Simulation summary

a single Pt atom adsorbed on the pristine β-Mo2N(001) surface was studied in transition-state theory on rev-vdW-DF2 (remark: the same calculation in r2SCAN+rVV10 missed its lab check on barriers), where its per-path rate constant for hopping in the direction with the second-lowest barrier at 25 °C equals 9.9e-18 s⁻¹, its per-path rate constant for hopping in the direction with the second-lowest barrier at 100 °C equals 8.7e-12 s⁻¹, its per-path rate constant for hopping in the direction with the second-lowest barrier at 250 °C equals 5.2e-05 s⁻¹ and its per-path rate constant for hopping in the direction with the second-lowest barrier at 400 °C equals 0.30 s⁻¹.
Within transition-state theory on optB88-vdW//r²SCAN+rVV10, the reaction CHO2* + H* → H2 + CO2* at a full inhibitor layer of HCOOH (bound by HCOOH + NH2* → CHO2* + NH3; 4.3 per nm²) on a-Si3N4 surface bearing 4.3 NH2 groups and 4.3 NH groups per nm² (1.16 nm² supercell) (remark: r2SCAN+rVV10 missed its lab check on layers' densities and losses; its edge-sharing tetrahedra may be unusually reactive; one patch of a glass that a learned potential made; the slab has a lower form) is found to have an Arrhenius activation energy in the forward direction at 250 °C of 3.30 eV, a base-10 logarithm of the forward rate constant in s⁻¹ at 250 °C of -18.2 and a log kb (base 10, backward reaction, s⁻¹) at 250 °C of 5.8.
The initial uptake of tricarbonyl(trimethylenemethane)ruthenium after the inhibitor butanethiol (100 Pa; a layer with a one-molecule gap in each cell wherever it stays) on Cu2O(100) with 5.6 bridging OH per nm² (a model of copper's native oxide) versus amorphous SiO2 with 4.1 OH per nm² (precursor at 10 Pa) was studied in transition-state theory on r²SCAN+rVV10 (no better than guessing on published processes) (remark: this method missed its lab check on sticking probabilities; first steps on ideal surfaces, not a film's selectivity; one patch of a glass that a learned potential made; the limits are for a further step that takes 1 s or no time; the reference surface relaxed to a lower form; the slab has a lower form; this approach missed its lab check on selectivity; uptake on oxidised Cu may be too low), where its log₁₀ of uptake rate on oxidized Cu over SiO2 (lower limit, 250 °C) equals -29.9, its log₁₀ of uptake rate on oxidized Cu over SiO2 (lower limit, 350 °C) equals -25.1, its upper limit of log10 of the uptake rate on oxidised Cu over that on SiO2 at 250 °C equals -28.4 and its upper limit of log10 of the uptake rate on oxidised Cu over that on SiO2 at 350 °C equals -21.8.
the reaction S3(g) + e⁻ → S2⁺(g) + S⁻(g) + e⁻ (parent molecule: trisulfur) was studied in PBE0-D3(BJ)//ωB97X-D3(BJ) (remark: not checked against measurements), where its 0 K thermochemical threshold energy equals 10.05 eV.
rock salt GaN with Ca on 16.7% of the cation sites and Zr on 16.7% of the cation sites (stress-free, one quasi-random Ga32Ca8Zr8N48 cell) was studied in r²SCAN+rVV10 (remark: not checked against measurements), where its cell length a equals 4.505 Å.
Within DFT (PBEsol), HfO2 in the centrosymmetric orthorhombic Pbcn structure with gadolinium and scandium substituting for 6.25% and 6.25% of the cations, respectively, and charge-balancing vacancies at 3.12% of the oxygen positions (relaxed lattice parameters and positions (zero stress), one Hf28Gd2Sc2O62 SQS, no configurational averaging) (remark: not checked against measurements) is found to have a ΔE relative to the polar Pca2_1 phase of 96.6 meV per formula unit.
The reaction Hf(CH3)* + 3 Cl* → Hf vacancy + HfCl3(CH3)(g) at a top Hf atom (originally bonded to 4 O and 3 Cl) on chlorinated monoclinic HfO2(-111) surface at a Cl coverage of 9.2 nm⁻² (1.31 nm² surface cell) was studied in RPBE//r²SCAN+rVV10 (remark: not checked against measurements; includes the strain of a crowded layer; may include a rearrangement of the surface), where its energy change on desorption of the etch product equals -0.41 eV.
Within LAK on r²SCAN geometries, a Ga atom (neighbours O at 1.82, 1.87 and 1.90 Å; nearest metal Ga at 3.11 Å; 1.67 Å from the defect) with the most spin in its sphere at an O vacancy (charge +1; the missing O was bonded to 1 In and 2 Ga; nearest metals Ga at 1.7 Å, In at 2.1 Å, Ga at 2.5 Å, In at 3.1 Å and Ga at 3.6 Å) in amorphous In-Ga oxide (In:Ga = 1:2) (remark: a learned potential made the glass; this form is never the stable one in HSE06) is found to have an integrated s spin density within the atom's PAW sphere of 0.072 electrons, an atomic p spin population (PAW sphere) of 0.085 electrons and an atomic d spin population ρd within the PAW radius of 0.007 electrons.
CoCp2 adsorbed on fluorinated wurtzite ZnO(10-10), with 11.9 F per nm² (non-dissociative adsorption, θ = 0.75 nm⁻²) was studied in r²SCAN+rVV10 (remark: a self-trapped state could be lower; the gap nearly closes, so it's sensitive to the cell and method; the surface is metastable, as it has a lower form), where its net Bader charge of the adsorbate equals 0.94 e, its change in vacuum level on adsorption equals -3.28 eV and its modulus of the adsorbate's Hirshfeld-projected spin magnetic moment equals 0.00 Bohr magnetons.
wurtzite-structure Al0.83Sc0.17N with 12.5% of its cation sites occupied by Gd (stress-free, single Al34Sc8Gd6N48 special quasirandom structure, collective polarization reversal through the hexagonal-BN-like intermediate) was studied in HSE06 on r²SCAN+rVV10 geometries (remark: not checked against measurements), where its switching barrier Eb equals 160.9 meV per formula unit.
A neutral C atom on Si's site in clean Si(001)-2×1, strained by +1.5% in its plane (2.44 nm² supercell) was studied in r²SCAN+rVV10 (remark: its k-points omit Γ, so the gap may be too wide), where its highest occupied level of the slab (with C in the third atomic layer (between the dimer rows), relative to vacuum) equals -5.20 eV, its lowest unoccupied level of the slab (with C in the third atomic layer (between the dimer rows), relative to vacuum) equals -4.89 eV, its highest occupied level of the slab (with C in the third atomic layer (under a dimer row), relative to vacuum) equals -5.24 eV and its lowest unoccupied level of the slab (with C in the third atomic layer (under a dimer row), relative to vacuum) equals -4.87 eV.
Within HSE06-D3(BJ)//r²SCAN+rVV10, the reaction MoO2Cl2 → MoO2Cl* + Cl* on a-InGaZnO4 with an OH site density of 6.9 sites/nm² (1.16 nm² supercell) (remark: not checked against measurements; one patch of a glass that a learned potential made; the slab has a lower form) is found to have a final-state energy with products adsorbed, relative to reactants at infinite separation of -2.28 eV.
*TiF3 → *TiF2 + *F on Al3Ti(110) (Al-terminated) was studied in optB88-vdW//rev-vdW-DF2 (remark: the same calculation in rev-vdW-DF2 missed its lab check), where its activation energy (Ea) relative to the adsorbed reactant state equals 0.66 eV.
oxygen interstitial defect in a-In-Zn-O, In/Zn = 1/1 (at a site where it rests at charge 0 as a peroxide ion, with O bonded to Zn at 1.97 Å, In at 2.33 Å, In at 2.40 Å, and O bonded to In at 2.17 Å, Zn at 2.35 Å, In at 2.38 Å) was studied in DD-PBE0 (remark: a learned potential made the glass; not checked against measurements, and a related check on crystals missed; a single hole may be bound too weakly; one site in one model), where its Ec − ε(−/0) equals 0.38 eV, its Ec − ε(2−/−) equals 1.12 eV, its ε(−/0) − Ev equals 2.22 eV and its ε(2−/−) − Ev equals 1.49 eV.
Within rev-vdW-DF2//r²SCAN+rVV10, the reaction Mo(NtBu)2(NMe2)2 → Mo(NtBu)2(NMe2)* + NMe2* (Mo(NtBu)2(NMe2)2 = bis(tert-butylimido)bis(dimethylamido)molybdenum) on clean (100)-oriented TiN surface (1.78 nm² supercell) (remark: not checked against measurements) is found to have a final-state energy with products adsorbed, relative to reactants at infinite separation of -3.30 eV.
Within r²SCAN + T-matrix and Boltzmann transport, O on a lattice site in cubic diamond (carbon) (net charge -1, 1 unpaired e⁻, 1E20 defects/cc, free-carrier scattering omitted) (remark: this method missed its lab check on dopants that give free carriers; leaves out scattering by the defect's spin or reorientation; rough, as its spin state depends on the k-points) is found to have a κL reduction at 300 K of 70 % and an increase in thermal resistivity at 300 K of 1.0 m K/kW.
Si-H scission by HF2⁻ (aq., Si(OSiH3)3-H cluster for native Si oxide) (plus 3 explicit H2O, etchant conc. 1 M, proceeding associatively) was studied in LC-ωPBE-D3(BJ)/SMD//B3LYP-D4 (remark: this method missed its lab check), where its Gibbs free energy of association of the separated reactants into the reactant complex at 25 °C equals 38.8 kJ/mol, its Gibbs energy of the first transition state relative to the separated reactants (Si-F forms and Si-O forms, 25 °C) equals 92.1 kJ/mol, its G(first intermediate, adduct) − G(separated reactants) at 25 °C equals 76.7 kJ/mol, its G_rel of intermediate 2 (adduct, 25 °C, reference: reactants at infinite separation) equals 43.1 kJ/mol, its Gibbs energy of the third transition state relative to the separated reactants (Si-H breaks and H transfer, 25 °C) equals 88.5 kJ/mol and its ΔG of the product complex vs. separated reactants (25 °C) equals -69.5 kJ/mol.
The reaction AcOH → OAc* + H* (by O-H scission; AcOH = acetic acid) on clean copper (111) surface (0.88 nm² supercell) was studied in r²SCAN+rVV10 (remark: not checked against measurements), where its final-state energy with products adsorbed, relative to reactants at infinite separation equals -1.16 eV.
an isolated slab with 6 metal-atom layers built from bulk ferroelectric Pca21 HfO2 in the (001) orientation (polar direction c, 1×2 lateral cell, positive face capped with 2 OH⁻ and negative face with 2 H⁺, 2 La atoms on the Hf sublattice and 1 vacant O site per 52 Å² cell, dopants confined to the outermost cation layer of the positive-polarity face) was studied in LDA on r²SCAN+rVV10 geometries (remark: not checked against measurements; sensitive to the arrangement of H), where its change in vacuum-level discontinuity on dopant incorporation (surface with positive polarization charge minus surface with negative polarization charge) equals -0.36 eV.
Within transition-state theory on r²SCAN+rVV10, bis(cyclopentadienyl)ruthenium adsorbed on a full inhibitor layer of acetylacetone (enol) (bound by Hacac → C5H7O2* + ½ H2; 2.5 per nm²) on clean ruthenium (0001) surface (1.57 nm² supercell) (remark: not checked against measurements; with estimated vibrations) is found to have an Arrhenius activation energy for molecular desorption (250 °C) of 0.71 eV, a log10 of the pre-exponential factor for molecular desorption in s⁻¹ at 250 °C of 16.3, a log10 of the rate coefficient for molecular desorption in s⁻¹ at 150 °C of 7.8, a log10 of the rate coefficient for molecular desorption in s⁻¹ at 250 °C of 9.5 and a log10 of the rate coefficient for molecular desorption in s⁻¹ at 350 °C of 10.5.
Within r²SCAN+rVV10, h-BN-like GaN with 41.7% Sc substitution on the cation sublattice, layers constrained to be planar (epitaxially strained to the (0001) plane of the wurtzite phase at -1% biaxial strain, single Ga28Sc20N48 SQS) (remark: not checked against measurements) is found to have a cell length a of 3.300 Å and a unit-cell parameter c of 4.852 Å.
Within HSE06 hybrid DFT, O in an interstitial position in diamond cubic silicon (space group No. 227) (Δμi = 0 for all elements, relative to the elemental phases) (remark: a lower state may be missing; not checked against measurements) is found to have a formation energy ΔEf with the Fermi level at the center of the bandgap of -2.47 eV, a favoured charge state with the Fermi energy at the middle of the band gap of 0.00 e and an E_f(q = 0, EF = E_VBM) of -2.47 eV.
the first transition state in the aqueous cleavage of the Si-Si bond of Si(OH)3-SiH2BH3⁻ (a cluster model of boron-doped silicon) by HF (3 further explicit waters, etchant at 1 mol/L, associative path; at this point: Si-F forms) was studied in ωB97M-V/SMD//B3LYP-D4, where its Wiberg bond index of the Si–Si bond to the leaving group equals 0.91, its intrinsic atomic orbital (IAO) charge on the Si center equals 1.50 e, its partial charge on the leaving silicon from intrinsic atomic orbital analysis equals 0.27 e and its Wiberg index for the partially formed Si-F bond equals 0.16.
Within harmonic transition-state theory on optB88-vdW//rev-vdW-DF2, the reaction Ti(C6H6)2* → Ti(cyclo[CCHCHCHCHCH])(C6H6)* + H* on Si-terminated C54-TiSi2(111) precovered with 15.4 Si per nm² (1.82 nm² cell) (remark: the same calculation in rev-vdW-DF2 missed its lab check on clean surfaces' barriers; the surface itself rearranges; the barrier may be too high, as the path starts above the reactants' lowest state; the layer is metastable; the barrier may be too low, as DFT didn't follow the whole path) is found to have a log10 of the forward rate coefficient in s⁻¹ at 200 °C of 3.6, a log10 of the forward rate coefficient in s⁻¹ at 300 °C of 5.2 and a log10 of the forward rate coefficient in s⁻¹ at 400 °C of 6.3.